Computed values

A sheet of PtSTe was studied in rSCAN (remark: doubtful: it includes the strain energy of another functional's geometry), where its ΔE_mix vs. isostructural 2D PtTe2 and 2D PtS2 equals 41.09 meV per atom.